DFT results

Within r2SCAN, tetragonal As2 Ni7 Sb2 Zn1 (I4/mmm, No. 139) is found to have a n(Ni 3d) per atom summed over filled states of 8.9, a band center ε_3d − EF of occupied Ni states of -1.90 eV, a n(Zn 3d) per atom summed over filled states of 10, a band center ε_3d − EF of occupied Zn states of -6.98 eV, a n(Sb 5s) per atom summed over filled states of 1.8 and a band center ε_5s − EF of occupied Sb states of -9.57 eV.